Calculated properties

Task: estimate the PBEsol on HSE06 geometries result for a defect pair of substitutional Cu on the Zn site and a Zn vacancy in wurtzite ZnO in P63mc (charge -1, spin 1, about Cs symmetry, nucleus: Zn with 4 O at 1.94 to 1.99 Å, 3.21 Å from the atom with the most spin, mean of 2 alike) (remark: the isotropic part lacks core polarization).
Answer: isotropic ⁶⁷Zn hyperfine coupling a -4.71 MHz and axial ⁶⁷Zn hyperfine coupling b (A∥ = a + 2b) -0.70 MHz

Q: What does DD-PBE0 on HSE06 geometries give for F in an interstitial position in ZnGaInO4 in P2/m (Ga and Zn ordered in rows, charge +2, spin 3/2, about Cs symmetry, nucleus: Zn with 5 O at 1.95 to 2.24 Å, 4.98 Å from the atom with the most spin, mean of 2 alike) (remark: the isotropic part lacks core polarization)?
A: The isotropic ⁶⁷Zn hyperfine coupling a is -8.57 MHz and the axial ⁶⁷Zn hyperfine coupling b (A∥ = a + 2b) is 0.52 MHz.